Simulation summary

A surface Si atom (bonded to 3 O, and to F of the adsorbate; 1.1 Å below the adsorbate-free surface's top heavy atom) beside reacted F2 (split into FHO (with OH from the slab, with no bond to the surface) and F (on Si)) on alpha-quartz SiO2(0001) bearing 9.7 geminal silanol groups per square nanometer (coverage 0.70 × 10¹⁴ cm⁻²) was studied in r2SCAN on r2SCAN+rVV10 geometries (remark: other products may be lower), where its atoms-in-molecules (AIM) charge on Si in the ground state equals 3.23 e and its q_Bader(Si) with the core hole (hole charge included) equals 3.52 e.